Formula & Symmetry & System & Method & Remark & Change in work of separation per Hf solute atom vs. the undoped crystal, without surface relaxation [eV] & Maximum traction under rigid separation (estimated at the r2SCAN peak-traction opening) [GPa] & Relative change in cohesive strength vs. the pure crystal (estimated at the r2SCAN peak-stress separation) [%] \\
\hline
Ir & Fm-3m & cleavage through a sheet of Hf on Ir sites in the (111) plane, 3.91 Hf per nm² or 1 per 4 primitive cells of the plane, neutral cell, cut between atomic planes 2.22 Å apart & RPBE on rescaled r2SCAN geometries & not checked against measurements & 0.18 & 35.8 & -4.2 \\